N on O's site near the interface of amorphous SiO2 on amorphous InGaZnO4, 0.3 Å into the amorphous SiO2 from interface 1, at a site bonded to 1 In + 1 Si + 1 Zn
functional: HSE06
remark: one site in one model; includes a wider rearrangement of the stack; not converged with the cell's size; this method missed its lab check
Fermi level above the amorphous InGaZnO4 VBM at which charge states +1 and -1 have equal formation energy: 2.10 eV
conduction band minimum of amorphous InGaZnO4 minus the (+1/-1) charge transition level: 0.53 eV
Fermi level above the amorphous SiO2 VBM at which charge states +1 and -1 have equal formation energy: 2.50 eV
conduction band minimum of amorphous SiO2 minus the (+1/-1) charge transition level: 4.97 eV

nitrogen on the oxygen site with added hydrogen near the interface of a-Al2O3 on a-InGaZnO4, depth in a-Al2O3 = 2.7 Å, relative to interface 1
functional: r²SCAN
remark: one site in one model; a metastable level in HSE06; the glass itself may hold the carrier; the passivant doesn't stay bonded at the defect; includes a wider rearrangement of the stack; an unsure charge correction; its depth differs with its charge; the same calculation in HSE06 missed its lab check
Fermi level above the amorphous InGaZnO4 VBM at which charge states +4 and +3 have equal formation energy: 1.03 eV